Computed values

With DFT-r2SCAN, we obtain for the (11-20) surface of NaCrSe2 [R-3m] (7.3 Å film) a VBM depth below vacuum of 4.59 eV.